Calculated properties

With DFT-HSE06, we obtain for a (110)-cut slab of LaO (approximately 10 Å thick, with Lu on the outermost La sites) a density of states N(E) averaged over approximately EF ± 0.2 eV of 0.411 states/eV per atom.

Calculations on WMo3C4 (Pmn21) with DFT-PBEsol (remark: without LO-TO splitting) yield a maximum zone-center phonon frequency (no LO-TO splitting) of 740 cm-1.

Calculations on an Al2Si2O7(010) slab (P2_1/c) (14.0 Å thick film) with DFT-PBEsol yield a calculated minimum direct band gap of 4.229 eV.

Calculations on Ag substituting for Pt (site 4 of 4) in Ti4Pt4Ge3Si (R3m) (1 in 12) with DFT-HSE06 (remark: doubtful: the cells may be in different spin or electronic states, so their differences needn't come from the stated change) yield a calculated width of the largest electronic gap close to EF of 1.180 eV, a total spin moment per cell of 0.500 Bohr magnetons and a highest spin magnetic moment among all atomic sites of 0.111 Bohr magnetons.

With DFT-PBEsol, we obtain for K2NaInP2 (C2/c) an a-axis length of 9.315 Å, a b-axis length of 14.83 Å and a lattice parameter c of 6.590 Å.

Calculations on Pd3Te3Se (Cm) with DFT-r2SCAN yield a mean bond length at the Te site for 4-fold coordination of 2.761 Å and a mean bond length at the Se site for 4-fold coordination of 2.601 Å.

Calculations on a NbPtGe(010) slab (P2_1/m) (5.8 Å thick film) with r2SCAN+SOC yield a density of states N(E) averaged over approximately EF ± 0.2 eV of 0.787 states/eV per atom.

Calculations on a neutral Ba antisite on the Sr site (BaSr) in ordered Ba0.5Sr0.25Ca0.25 (P4mm) (32-atom supercell) with DFT-r2SCAN yield an avg. 1NN radial relaxation around the defect (+ outward, − inward) of 0.022 Å and a max. displacement of host atoms of 0.036 Å.

Calculations on a substitutional Te impurity at the Sb site (TeSb) in Ga3NPSb (C2) (1-in-5 replacement) with r2SCAN+SOC yield a density of states N(E) averaged over approximately EF ± 0.4 eV of 0.133 states/eV per atom.

With SG4, we obtain for La3PtSi3 (P-1) a density of states N(E) averaged over approximately EF ± 0.4 eV of 0.715 states/eV per atom.

Calculations on a LuLaO2(11-20) slab (R-3m) (10.1 Å thick film) with DFT-r2SCAN yield a density of states N(E) averaged over approximately EF ± 0.2 eV of 0.416 states/eV per atom.

Calculations on a FeIn2Se4(101) slab (I-42m) (10.3 Å thick film) with DFT-r2SCAN yield a highest spin magnetic moment among all atomic sites of 3.382 Bohr magnetons.

With r2SCAN+rVV10, we obtain for Ir substituting for Bi in rhombohedral Bi2Se3 (R-3m) (1 in 14) an a-axis length of 4.112 Å, a lattice parameter c of 29.15 Å, an average bond length at the dopant site (6 nearest neighbors) of 2.545 Å and a per-atom volume change ΔV/V0 of -1.989 %.

With optB88-vdW, we obtain for a neutral Ta self-interstitial (Ta_i) in HfTa2SnSe8 (P2/m) (36-site supercell, all Δμ = 0 relative to the elemental phases) (remark: doubtful: it includes the strain energy of another functional's geometry) a formation energy E_f of 0.15 eV.

With rVV10, we obtain for Mg5Se4Te (I-4m2) an orientationally averaged effective hole mass (harmonic average) of 0.723 mₑ, an isotropic shear modulus μ (Hill approximation) of 15.08 GPa, a VRH Young's modulus of 40.55 GPa, a stiffness matrix element C11 of 69.07 GPa and a stiffness matrix element C12 of 24.34 GPa.

With DFT-PBEsol, we obtain for ScZr2Zn6 (P6/mmm) a bulk modulus of 106 GPa.

Calculations on hexagonal ZrO (P-62m) with rMS-RPBEl yield a density of states N(E) averaged over approximately EF ± 0.4 eV of 0.068 states/eV per atom.

With DFT-PBEsol, we obtain for the (010) surface of Ga5NPAs3 (Cm) (5.7 Å film) an EA of 4.71 eV.

Calculations on the (010) surface of LaIrIn2 (Cmcm) (10.2 Å film) with DFT-HSE06 yield a calculated band gap Eg of 0.00 eV.

With optB88-vdW, we obtain for a Sc6Au5Ga(010) slab (Cmmm) (21.4 Å thick film) a calculated band gap Eg of 0.00 eV.

With DFT-PBEsol, we obtain for a substitutional Ge impurity at the As site (GeAs) (site 2 of 2) in In7P3As4 (R3) (1-in-8 replacement) (remark: doubtful) a substitution energy of 1.19 eV.

Calculations on Fe8Ir (C2/m) with DFT-HSE06 yield a calculated band gap Eg of 0.00 eV.

With DFT-PBEsol, we obtain for a substitutional As impurity at the Zn site (AsZn) in ZnSiO3 (Ibam) (1-in-8 replacement) a substitution energy of 3.77 eV.

Calculations on Pt5Ni4 (C2/m) with DFT-PBEsol yield a cell volume per atom of 13.1 Å³/atom.